Computed values

With r2SCAN, we obtain for L12 TiIr3 [Pm-3m] (remark: not checked against measurements) a Sharvin conductance per unit area through the (001) plane of 0.957 ×10¹⁵ S/m², a Sharvin conductance per unit area through the (110) plane of 0.913 ×10¹⁵ S/m², a Sharvin conductance per unit area through the (111) plane of 0.929 ×10¹⁵ S/m² and an orientation-averaged ballistic conductance per unit area of 0.933 ×10¹⁵ S/m².
With PBEsol, we obtain for Br$_{2}$La$_{2}$P [P-3m1] (r2SCAN-relaxed structure) (remark: without dispersion, so weakly bound layers or chains may lie too far apart) a Sharvin conductance per unit area through the (0001) plane of 0.0290 ×10¹⁵ S/m², a Sharvin conductance per unit area through the (10-10) plane of 0.276 ×10¹⁵ S/m², a Sharvin conductance per unit area through the (11-20) plane of 0.277 ×10¹⁵ S/m² and a Sharvin conductance per unit area through the (10-11) plane of 0.260 ×10¹⁵ S/m².
Calculations on HfNi$_{2}$Si$_{2}$ [I4/mmm] (r2SCAN-relaxed structure) with LAK yield a Sharvin conductance per unit area through the (001) plane of 0.904 ×10¹⁵ S/m², a Sharvin conductance per unit area through the (100) plane of 0.684 ×10¹⁵ S/m², a Sharvin conductance per unit area through the (110) plane of 0.650 ×10¹⁵ S/m², a Sharvin conductance per unit area through the (101) plane of 0.729 ×10¹⁵ S/m² and a Sharvin conductance per unit area through the (111) plane of 0.663 ×10¹⁵ S/m².
With r2SCAN, we obtain for NiS$_{5}$Ta$_{2}$ [Cmcm] (r2SCAN-optimized geometry with lattice parameters a < b < c) (remark: without dispersion, so weakly bound layers or chains may lie too far apart; its Fermi surface is small, so slight doping could change this greatly; it has a gap, or nearly one, in some functional, so may be no metal) a Sharvin conductance per unit area through the (001) plane of 0.0111 ×10¹⁵ S/m², a Sharvin conductance per unit area through the (100) plane of 0.0372 ×10¹⁵ S/m², a Sharvin conductance per unit area through the (010) plane of 0.00489 ×10¹⁵ S/m², a Sharvin conductance per unit area through the (110) plane of 0.0360 ×10¹⁵ S/m², a Sharvin conductance per unit area through the (101) plane of 0.0364 ×10¹⁵ S/m² and a Sharvin conductance per unit area through the (011) plane of 0.00916 ×10¹⁵ S/m².
With r2SCAN + spin-orbit coupling, we obtain for Tl [Im-3m] (r2SCAN-relaxed structure) (remark: the lattice has imaginary phonons at 295 K in one or more functionals) a Sharvin conductance per unit area through the (001) plane of 0.680 ×10¹⁵ S/m², a Sharvin conductance per unit area through the (110) plane of 0.728 ×10¹⁵ S/m² and a Sharvin conductance per unit area through the (111) plane of 0.686 ×10¹⁵ S/m².
Calculations on CaPdSn [Pnma] (r2SCAN cell and atomic positions, with c > a > b) with LAK yield a Sharvin conductance per unit area through the (001) plane of 0.383 ×10¹⁵ S/m², a Sharvin conductance per unit area through the (100) plane of 0.282 ×10¹⁵ S/m², a Sharvin conductance per unit area through the (010) plane of 0.399 ×10¹⁵ S/m², a Sharvin conductance per unit area through the (110) plane of 0.370 ×10¹⁵ S/m², a Sharvin conductance per unit area through the (101) plane of 0.362 ×10¹⁵ S/m² and a Sharvin conductance per unit area through the (011) plane of 0.417 ×10¹⁵ S/m².
Calculations on hexagonal B$_{2}$V with LAK (remark: not checked against measurements) yield a Sharvin conductance per unit area through the (0001) plane of 1.18 ×10¹⁵ S/m², a Sharvin conductance per unit area through the (10-10) plane of 0.991 ×10¹⁵ S/m², a Sharvin conductance per unit area through the (11-20) plane of 0.995 ×10¹⁵ S/m², a Sharvin conductance per unit area through the (10-11) plane of 1.05 ×10¹⁵ S/m² and an orientation-averaged ballistic conductance per unit area of 1.04 ×10¹⁵ S/m².
Calculations on YPtGe [Pnma] (r2SCAN structure, axes b < a < c) with r2SCAN yield a Sharvin conductance per unit area through the (111) plane of 0.479 ×10¹⁵ S/m².
Calculations on LuPd2Ge [Pnma] (r2SCAN structure, axes c < b < a) with r2SCAN yield a Sharvin conductance per unit area through the (111) plane of 0.227 ×10¹⁵ S/m².
With LAK, we obtain for Ag$_{3}$Ga$_{8}$Y$_{3}$ [Immm] (r2SCAN-optimized geometry with lattice parameters a < b < c) a Sharvin conductance per unit area through the (001) plane of 0.239 ×10¹⁵ S/m², a Sharvin conductance per unit area through the (100) plane of 0.255 ×10¹⁵ S/m², a Sharvin conductance per unit area through the (010) plane of 0.165 ×10¹⁵ S/m², a Sharvin conductance per unit area through the (110) plane of 0.244 ×10¹⁵ S/m², a Sharvin conductance per unit area through the (101) plane of 0.252 ×10¹⁵ S/m² and a Sharvin conductance per unit area through the (011) plane of 0.207 ×10¹⁵ S/m².
With r2SCAN + spin-orbit coupling, we obtain for Ba2BiSb2 [Immm] (r2SCAN structure, axes a < b < c) (remark: without dispersion, so weakly bound layers or chains may lie too far apart) a Sharvin conductance per unit area through the (001) plane of 0.0550 ×10¹⁵ S/m², a Sharvin conductance per unit area through the (100) plane of 0.178 ×10¹⁵ S/m², a Sharvin conductance per unit area through the (010) plane of 0.387 ×10¹⁵ S/m², a Sharvin conductance per unit area through the (110) plane of 0.273 ×10¹⁵ S/m², a Sharvin conductance per unit area through the (101) plane of 0.165 ×10¹⁵ S/m² and a Sharvin conductance per unit area through the (011) plane of 0.313 ×10¹⁵ S/m².
Calculations on Al$_{4}$CoLa [Pmma] (crystal structure from r²SCAN, cell edges b, c, a in order of increasing length) with r2SCAN + spin-orbit coupling yield a Sharvin conductance per unit area through the (001) plane of 0.122 ×10¹⁵ S/m², a Sharvin conductance per unit area through the (100) plane of 0.119 ×10¹⁵ S/m², a Sharvin conductance per unit area through the (010) plane of 0.0996 ×10¹⁵ S/m², a Sharvin conductance per unit area through the (110) plane of 0.110 ×10¹⁵ S/m², a Sharvin conductance per unit area through the (101) plane of 0.128 ×10¹⁵ S/m² and a Sharvin conductance per unit area through the (011) plane of 0.111 ×10¹⁵ S/m².
Calculations on LaNiSn$_{2}$ [Cmcm] (r2SCAN-relaxed structure, a < c < b) with LAK yield a Sharvin conductance per unit area through the (111) plane of 0.439 ×10¹⁵ S/m².
Calculations on Li2PdAl [F-43m] with r2SCAN + spin-orbit coupling (remark: not checked against measurements) yield a Sharvin conductance per unit area through the (001) plane of 0.931 ×10¹⁵ S/m², a Sharvin conductance per unit area through the (110) plane of 0.883 ×10¹⁵ S/m², a Sharvin conductance per unit area through the (111) plane of 0.903 ×10¹⁵ S/m² and an orientation-averaged ballistic conductance per unit area of 0.904 ×10¹⁵ S/m².
Calculations on PtY$_{2}$ [Pnma] (r2SCAN cell and atomic positions, with c > a > b) with HSE06 yield a Sharvin conductance per unit area through the (001) plane of 0.309 ×10¹⁵ S/m², a Sharvin conductance per unit area through the (100) plane of 0.235 ×10¹⁵ S/m², a Sharvin conductance per unit area through the (010) plane of 0.436 ×10¹⁵ S/m², a Sharvin conductance per unit area through the (110) plane of 0.386 ×10¹⁵ S/m², a Sharvin conductance per unit area through the (101) plane of 0.264 ×10¹⁵ S/m² and a Sharvin conductance per unit area through the (011) plane of 0.407 ×10¹⁵ S/m².
With LAK, we obtain for Rh$_{3}$Te$_{8}$ [R-3] (r2SCAN-relaxed structure) (remark: without dispersion, so weakly bound layers or chains may lie too far apart) a Sharvin conductance per unit area through the (0001) plane of 0.103 ×10¹⁵ S/m², a Sharvin conductance per unit area through the (10-10) plane of 0.226 ×10¹⁵ S/m², a Sharvin conductance per unit area through the (11-20) plane of 0.225 ×10¹⁵ S/m² and a Sharvin conductance per unit area through the (10-11) plane of 0.196 ×10¹⁵ S/m².